DFT results

With DFT (LDA), we obtain for NiTl (space group P6/mmm) a formation energy of 0.1 eV atom⁻¹.